Calculated properties

Formula; Case; Functional; Remark; Lower bound on the base-10 logarithm of the uptake rate on Cu(111) relative to SiO₂ at 150 °C; Lower bound on the base-10 logarithm of the uptake rate on Cu(111) relative to SiO₂ at 250 °C; log10(uptake rate on Cu(111) / uptake rate on SiO₂) at 150 °C, upper limit; log10(uptake rate on Cu(111) / uptake rate on SiO₂) at 250 °C, upper limit
bare Cu(111) surface relative to amorphous SiO₂ with 4.1 OH nm⁻²; "initial uptake of bis(cyclopentadienyl)dimethylhafnium after the inhibitor (dimethylamino)trimethylsilane (100 Pa; a full layer wherever it stays), precursor partial pressure 10 Pa"; transition-state theory on r²SCAN+rVV10 (no better than guessing on published processes); "this method missed its lab check on sticking probabilities; first steps on ideal surfaces, not a film's selectivity; one patch of a glass that a learned potential made; the limits are for a further step that takes 1 s or no time; the slab has a lower form; this approach missed its lab check on selectivity; uptake on Cu(111) may be too high; uptake on SiO2 is rough"; 22.0; 16.4; 26.7; 21.6